Simulation summary

r²SCANh predicts that rhombohedral Y₃BiO₆ in #148 has a net magnetization of 0.00 μB per atom.
r2SCAN meta-GGA predicts that tetragonal CaNdNi₄P₄ in #123 (remark: 4f moments left out) has a net magnetization of 0.00 μB per atom.
r2SCAN meta-GGA predicts that Sn5Te6 in C2/m has a net magnetization of 0.00 μB per atom.
r2SCAN meta-GGA predicts that monoclinic Sr₇W₄O₁₉ in #12 has a net magnetization of 0.00 μB per atom.